Calculated properties

Ir$_3$In (Pm$\bar{3}$m, #221) by r2SCAN+SOC (remark: doubtful) => average band velocity magnitude at E$_F$ 2.941 10⁵ m/s
HfZr$_2$Pd (P4/mmm, #123) by HISS (remark: doubtful) => average band velocity magnitude at E$_F$ 3.266 10⁵ m/s
MgCuPd2 (P4/mmm) by HSE => average band velocity magnitude at E$_F$ 10.98 10⁵ m/s, G$_H$ 54.06 GPa, E$_{VRH}$ 141.4 GPa, elastic constant C$_{11}$ 210.8 GPa, elastic constant C$_{12}$ 55.90 GPa, elastic constant C$_{13}$ 102.6 GPa
CuAl (Pmmm, #47), using the PtAl cell parameters by rVV10+SOC (remark: doubtful) => average band velocity magnitude at E$_F$ 8.980 10⁵ m/s
AuCu$_2$Zn (Pmmm, #47) by DFT-LDA => average band velocity magnitude at E$_F$ 9.849 10⁵ m/s
PdSnBi2 (Cmmm) by r2SCAN+SOC (remark: doubtful) => average band velocity magnitude at E$_F$ 7.753 10⁵ m/s
ScZrRuAu (P4mm, #99), using the ScZrRuRh cell parameters by vdW-DF3-opt2 (remark: doubtful) => average band velocity magnitude at E$_F$ 4.101 10⁵ m/s
Pd$_2$AuIn (P4/mmm, #123) by LAK (remark: doubtful) => average band velocity magnitude at E$_F$ 5.594 10⁵ m/s
ZrTiCuIn (P4mm, #99) by DFT-LDA (remark: doubtful) => average band velocity magnitude at E$_F$ 2.515 10⁵ m/s
L10 InMg by HISS (remark: doubtful) => average band velocity magnitude at E$_F$ 15.20 10⁵ m/s
MoSi$_2$ (P4/mmm, #123), using the MoAl$_2$ cell parameters by r2SCAN+SOC (remark: doubtful) => average band velocity magnitude at E$_F$ 7.011 10⁵ m/s
RuCu$_3$ (Cmmm, #65) by GGA-PBEsol (remark: doubtful) => average band velocity magnitude at E$_F$ 5.456 10⁵ m/s
Sr$_2$PtPd (Fm$\bar{3}$m, #225) by TPSS (remark: doubtful) => average band velocity magnitude at E$_F$ 4.494 10⁵ m/s
IrPt (Pmma, #51) by HSEsol (remark: doubtful) => average band velocity magnitude at E$_F$ 4.099 10⁵ m/s
Ga$_2$Zn (C2/m, #12) by r²SCAN (remark: doubtful) => average band velocity magnitude at E$_F$ 13.96 10⁵ m/s
ZrPtCu$_2$ (P4/mmm, #123) by BLYP (remark: doubtful) => average band velocity magnitude at E$_F$ 2.644 10⁵ m/s